First-principles data

crystal & space group & system & method & shortest K–Te bond length, q = +1 [angstrom] & off-center displacement of K (charge state +1) [angstrom] & shortest K–Te bond length, q = 0 [angstrom] & off-center displacement of K (charge state 0) [angstrom] \\
\hline
cubic ZnTe (zinc telluride) & F4̄3m & K dopant on a Zn site & r2SCAN+rVV10 & 3.23 & 1.41 & 2.99 & 1.26 \\